First-principles data

1. orthorhombic Ag3Sn (Pmm2): r2SCAN real part of the dielectric constant at a wavelength of 633 nm -14, imaginary part of the dielectric constant at a wavelength of 633 nm 18
2. rhombohedral La3SeS3 (R-3): r2SCAN+rVV10 real part of the dielectric constant at a wavelength of 633 nm 5.5, imaginary part of the dielectric constant at a wavelength of 633 nm 1.1
3. orthorhombic Sc4InS2 (Cmcm): r2SCAN real part of the dielectric constant at a wavelength of 633 nm 0.55, imaginary part of the dielectric constant at a wavelength of 633 nm 16
4. monoclinic CuP2 (C2/c): r2SCAN real part of the dielectric constant at a wavelength of 633 nm 13, imaginary part of the dielectric constant at a wavelength of 633 nm 11
5. monoclinic La3Al2Si4 (C2/m): r2SCAN real part of the dielectric constant at a wavelength of 633 nm 2.0, imaginary part of the dielectric constant at a wavelength of 633 nm 22
6. orthorhombic CaLaSn4 (Cmcm): r2SCAN real part of the dielectric constant at a wavelength of 633 nm -7.2, imaginary part of the dielectric constant at a wavelength of 633 nm 25
7. tetragonal TiV3Mo4 (P4/mmm): r2SCAN real part of the dielectric constant at a wavelength of 633 nm -0.55, imaginary part of the dielectric constant at a wavelength of 633 nm 28
8. CaPt4Bi12 (Im-3): r2SCAN+rVV10 real part of the dielectric constant at a wavelength of 633 nm -7.3, imaginary part of the dielectric constant at a wavelength of 633 nm 25
9. tetragonal Y5MgAu4 (P4/mmm): r2SCAN real part of the dielectric constant at a wavelength of 633 nm -4.0, imaginary part of the dielectric constant at a wavelength of 633 nm 9.0
10. orthorhombic Ca3Rh2Sn7 (Cmmm): r2SCAN real part of the dielectric constant at a wavelength of 633 nm -3.5, imaginary part of the dielectric constant at a wavelength of 633 nm 13
11. La2Ni2Cu3 (C2/m): r2SCAN real part of the dielectric constant at a wavelength of 633 nm -1.8, imaginary part of the dielectric constant at a wavelength of 633 nm 18
12. Sr2YRh4Sb3 (P-4m2): r2SCAN real part of the dielectric constant at a wavelength of 633 nm 2.8, imaginary part of the dielectric constant at a wavelength of 633 nm 11